Calculated properties

- MnCrB4 in P6/mmm, No. 191: HSEsol (remark: doubtful) average volume per atom 7.8 Å³/atom
- Mg4YSe5 in I4/mmm: PET-OMAD-S (machine-learned potential) B_0 60 GPa
- AlB2-type U2Ti: SCAN (remark: doubtful: it includes the strain energy of another functional's geometry) formation energy -0.13 eV atom⁻¹
- TiSn3S4Se4 in Pm, No. 6, ε_[010] = -3%, uniaxial: r²SCAN+rVV10 cell parameter a 6.504 Å, b 3.571 Å, c-axis length 12.29 Å, density ρ 4.933 g/cm³, nearest-neighbor distance averaged over all atoms 2.554 Å, minimum distance from Ti to its nearest neighbors 2.407 Å
- Be3Zn4S5Se2 in R3m, +2.25% shear strain between [1-100] and [0001]: PET-MAD-S 1.6+D3(BJ) (machine-learned potential) energy difference ΔE with respect to the unstrained lattice 1.040 meV atom⁻¹, shear stress component 0.819 GPa
- zircon-type ScVO4 in I41/amd, -3.6% uniaxial strain along [001]: HSE06+BSE E_b (lowest direct exciton) 0.552 eV, spectral reflectance at 589 nm 15.31 %, refractive index at a wavelength of 589 nm 2.286
- Ba2CN2Cl2 in C2/m: HLE17 effective mass of electrons 2.04 m_e
- CaMgO4 in R-3, P-1 order with 50% unlike pairs: LAK (remark: doubtful: it includes the strain energy of another functional's geometry) energy per atom referenced to the P21/c atomic arrangement 31.62 meV atom⁻¹
- KRhS2 in R3m, No. 160: DFT-r2SCAN orientationally averaged effective hole mass (harmonic average) 1.374 m_e, G_Hill 38.21 GPa, isotropic Young's modulus in the Voigt–Reuss–Hill (VRH) scheme 97.34 GPa, stiffness matrix element C11 143.1 GPa, stiffness matrix element C12 53.84 GPa
- FeCo2PtNi4 in Pmmm, No. 47: DFT-HSE06 N(E) within ~0.2 eV of E_F 0.247 states/eV per atom, spin polarization near the Fermi level -40.03 %, largest local magnetic moment (spin contribution) 3.398 μB
- In2PbF4 in I4/mmm, No. 139: HLE17 onset energy of strong light absorption (abs. coeff. 10/μm) 3.042 eV, spectral reflectance at 589 nm 15.02 %, refractive index at a wavelength of 589 nm 2.266, 589 nm extinction coefficient 0.000, refractive index at a wavelength of 193 nm 1.423, 193 nm extinction coefficient 0.666
- NS2 in P4_2nm, No. 102, P = 8 GPa: MACE-MPA-0+D3(BJ) (machine-learned potential) average volume per atom 15.4 Å³/atom
- InCuPbS3 in Ama2, No. 40: DFT-r2SCAN (remark: doubtful) effective mass of electrons 0.34 m_e
- BaAu4Se3 in Cmcm, No. 63: DFT-r2SCAN formation energy -0.53 eV atom⁻¹
- SrPd2CdAl in I-4m2, No. 119, using the SrPd2GaAl cell parameters: rSCAN N(E) within ~0.2 eV of E_F 0.414 states/eV per atom
- Zr3Ni in Pm-3n, No. 223: MACE-MPA-0 (machine-learned potential) B_0 99 GPa